- tetragonal GeS2 (I-42d): r²SCAN+rVV10 calculated bandgap 2.82 eV [measured: GeS2 (amorphous): optical gap 3.15 eV]
- Cu2CdGeSeS3 (Cm), temperature: 300, carriers: electrons, doping: 19: r²SCAN's bands with HSE06's correction to the gap (with spin-orbit coupling) calculated E_g (with SOC) 1.40 eV
- zircon GdVO4, (100) surface plane: r2SCAN meta-GGA r2SCAN molecular adsorption energy of H2 -0.14 eV
- YHf2N3 (C2/m): r2SCAN meta-GGA formation energy from the elements -1.93 eV/atom
- InVCl3 (R-3), (0001) surface plane: the study of adsorption in HSE06+D4 (starting from r²SCAN+rVV10's structures) ΔE_ads(CO) at the HSE06-D4 level -0.15 eV
- CrB-type YSi, Ne_{i} center: r2SCAN meta-GGA binding energy of an extra neon atom to the host lattice -2.98 eV, ΔV_rel(Ne_i) 12.3 Å³, change in total magnetization of the cell upon insertion of one Ne atom 0.00 Bohr magnetons
- ZrB (R-3m): r2SCAN meta-GGA formation energy from the elements -0.76 eV/atom
- NiIr8 (I4/mmm): r2SCAN meta-GGA density ρ 21.24 g/cc, decomposition energy (negative if stable) 31 meV per atom, atomisation energy per atom 6.79 eV/atom, density of states at the Fermi level 1.06 per eV per atom
- TlYP2Se6 (P21): r2SCAN meta-GGA average volume per atom 26.9 Å³ per atom
- HfPdAu2 (Pmmn), (011) surface plane: r2SCAN meta-GGA surface energy γ 1.51 J m-2
- Ge19Sb4I4 (P-43n): HSEsol average volume per atom 23.5 Å³ per atom
- Li2MoBr6 (R-3): r²SCAN+rVV10 net spin moment 0.22 Bohr magnetons per atom
- Mg6Ag3Cd (P21/m), (113) surface plane: r2SCAN meta-GGA E_vac − E_F 3.99 eV
- cubic Na3SbSe4: HSE06 hybrid DFT calculated minimum direct energy gap 1.93 eV
- KCaAsTe3 (P21/c): r²SCAN+rVV10 density ρ 4.45 g/cc, decomposition energy (negative if stable) 77 meV per atom, atomisation energy per atom 3.20 eV/atom
- InGa7O12 (P-1): r2SCAN meta-GGA formation energy from the elements -2.05 eV/atom
- chalcopyrite LiInTe2: derived from HSE06, and from the study of doping limits (r²SCAN+rVV10, against HSE06's band edges) doping-limit window width 1.43 eV
- Nb2B (I4/mcm), (100) surface: r2SCAN meta-GGA E_vac − E_F 4.16 eV
- Mn3FeRh2As3 (Amm2): r2SCAN meta-GGA net spin moment 1.03 Bohr magnetons per atom
- Ni-diopside (CaNiSi2O6): HSE06 hybrid DFT maximum atomic magnetic moment μ_max 1.74 Bohr magnetons, saturation magnetic polarisation J_s 0.00 T, magnetic energy difference ΔE = E_other − E_FM (lowest-energy other order) -1 meV per magnetic atom
- Cu16HgCd7Si8S32 (Cm), (110) surface plane: r2SCAN meta-GGA surface energy γ 0.32 J m-2
- Gd3BiO3 (C2/m): r2SCAN meta-GGA density ρ 8.81 g/cc, decomposition energy (negative if stable) 8 meV per atom, atomisation energy per atom 6.23 eV/atom
- La3CuSiSe7 (P63): r2SCAN meta-GGA net spin moment 0.00 Bohr magnetons per atom
- Li6Hg2O (Fm-3m): r2SCAN meta-GGA G-modulus 13 GPa, E 33 GPa